First-principles data

Within ωB97M-V//ωB97X-D3(BJ), gaseous Co(NO) (name: nitrosylcobalt) (remark: a ground state's spin is unsure; spin-contaminated; lacks the spin-orbit correction) is found to have a contribution of cobalt 4s atomic orbitals to the molecular orbital that loses an electron on vertical ionization of 51 %, a contribution of cobalt 3d atomic orbitals to the molecular orbital that loses an electron on vertical ionization of 42 % and a root-mean-square radius of the orbital emptied on vertical ionisation of 1.4 angstrom.